Simulation summary

PET-OMat-S (machine-learned potential) predicts that a neutral vacancy on the Te sublattice (next to 6 Sb) in AgSbTe₂ (P3̄m1, #164) (36-atom cell, chemical potentials of the pure elements) has an E_form of -0.44 eV.
hybrid DFT (HSE06) gives the Cu₂HgIn₂S₅(010) surface (Cm, #8) (5.9 Å slab) a calculated band gap of 0.54 eV.
DFT-PBEsol predicts that the Co₂Ge(100) surface (Pnma, #62) (7.4 Å slab) has a magnetic moment per atom of 0.64 μB/atom.
DFT (LDA) predicts that neutral interstitial Si in GeSi₇ (Pmn2₁, #31) (32-atom supercell, Si-rich conditions) (remark: doubtful: it includes the strain energy of another functional's geometry) has an E_form of 3.22 eV.
hybrid DFT (HSE06) predicts that a Ga atom occupying a Si lattice site (site 3 of 3) in Ge₃Si₃C₄ (C2, #5) (1-in-15 replacement) has an average DOS within approximately ±0.4 eV of the Fermi level of 0.102 states/eV per atom.
r²SCAN+D3(BJ) predicts that the AuAg₃(010) surface (C2/m, #12) (5.7 Å slab) has a WF of 4.25 eV.
hybrid DFT (HSE06) predicts that Y₂PdAg (P4/mmm, #123) has an average DOS within approximately ±0.2 eV of the Fermi level of 0.640 states/eV per atom and a mean Fermi velocity ⟨vF⟩ of 5.937 10⁵ m/s.
DFT (r2SCAN) predicts that a neutral Ge-on-Si antisite defect (site 1 of 5) in Ru₈GeSi₇ (P4/mmm, #123) (32 atoms per supercell) has an avg. 1NN radial relaxation around the defect (+ outward, − inward) of 0.024 Å and a largest displacement of a host atom of 0.025 Å.
DFT (r2SCAN) gives a (110) slab of La₃RhAu (ca. 12 Å thick, in the ordered crystal's own setting, outermost La sites occupied by Y) an average DOS within approximately ±0.2 eV of the Fermi level of 0.998 states/eV per atom.
DFT-PBEsol predicts that the Rb₂HOBr(010) surface (P2₁/m, #11) (8.8 Å slab) has a surface energy of 0.22 J m⁻².
HISS predicts that the Ca₄Mg(001) surface (P4̄2₁c, #114) (11.5 Å slab) has a calculated band gap of 0.00 eV.
DFT-PBEsol gives Cd substituting for Si in beta-Sr2SiO4 (P21/c) (1 in 4) (remark: doubtful: two programs disagree under PBEsol) an energy of substitution of 10.62 eV.